r2SCAN+rVV10 gives C17H19ClO (P-1) an effective mass of holes at 16° to the ac-plane normal of 3.4 m₀ and a hole mass 2° off the a-axis of 24 m₀.